At the r2SCAN meta-GGA level, MgBe5P4 (space group P-4m2) shows a cell volume per atom of 14.6 Å^3/atom.

According to HSE06 hybrid DFT, BaBeSiO4 (space group F-43m) has a cell volume per atom of 14.4 Å^3/atom.